Simulation summary

| Crystal | Symmetry | Method | Average volume per atom [Å³ per atom] |
|---|---|---|---|
| tetragonal Mn2Rh | I4/mmm, tetragonal | r²SCAN | 14 |
| tetragonal Ti3Tc2Al | P4/mmm, tetragonal | r²SCAN | 15 |
| rhombohedral Sc3MgCo2 | R-3m, rhombohedral | r²SCAN | 18 |
| tetragonal Zn2VO4 | P4122, tetragonal | r²SCAN | 11 |